crystal & symmetry & system & functional & remark & initial-state Hf 4f core-level binding energy shift relative to the pristine crystal for an atom 2.5 Å from the defect center [eV] & initial-state Hf 4f core-level binding energy shift relative to the pristine crystal for an atom 2.6 Å from the defect center [eV] & initial-state Hf 4f core-level binding energy shift relative to the pristine crystal for an atom 3.8 Å from the defect center [eV] & initial-state Hf 4f core-level binding energy shift relative to the pristine crystal for an atom 4.0 Å from the defect center [eV] \\
\hline
monoclinic hafnium oxide & P2$_{1}$/c & (Sn$_{\mathrm{Hf}}$–V$_{\mathrm{O}}$) defect complex, -2 charge state, on the oxygen site with 3 hafnium neighbors between 2.04 and 2.14 Å & DFT (r2SCAN) & such values missed their lab check, which had only other elements; the frozen core may make Hf's shifts 10 to 20% too large & -0.68 & -0.20 & -0.54 & -0.51 \\